Simulation summary

Q: What does optB86b-vdW give for the neutral Ta vacancy (VTa) in Ta2O5 (Cmmm) (supercell of 28 atoms, under oxygen-rich conditions) (remark: doubtful: it includes the strain energy of another functional's geometry)?
A: The formation energy E_f is 3.20 eV.

Q: What does DFT (LDA) give for CuNiCo4S8 (F-43m)?
A: The computed band-gap energy is 0.00 eV.

Task: estimate the DFT-PBEsol result for a (010)-oriented surface of In2Ga3As5 (Cm) (6.2 Å thick film).
Answer: computed band-gap energy 0.23 eV
Measurements on Ga0.6In0.4As (alloy, F-43m) find a band gap of 0.9 eV (polycrystal, direct, n-type, extrapolated to 0 K, optical absorption).

Task: estimate the DFT-PBE result for the (110) surface of NaFeF3 (Cmcm) (12.1 Å film) (remark: doubtful: differences from other cells or methods may come from unequal k-meshes, smearings or other settings).
Answer: largest atomic spin magnetic moment 3.412 μ_B

Task: estimate the DFT-PBE result for a (10-10)-oriented surface of anti-CdI2-type Ag2F (5.1 Å thick film).
Answer: surface energy per unit area 0.58 J m-2

Task: estimate the DFT-PBEsol result for a neutral native Al interstitial (Al_i) in zincblende AlP (simulation box of 32 atoms).
Answer: maximum atomic displacement in the host lattice 0.104 Å

Task: estimate the DFT-r2SCAN result for the neutral N vacancy (VN) (next to 6 Ti) in Zr2Ti2CN3 (R3m) (simulation box of 32 atoms).
Answer: mean radial displacement of the defect's first coordination shell (positive outward) 0.088 Å and maximum atomic displacement in the host lattice 0.098 Å

Q: What does DFT-r2SCAN give for the (001) surface of CsI3 (Pnma) (10.1 Å film)?
A: The conduction band minimum below the vacuum level is 4.00 eV.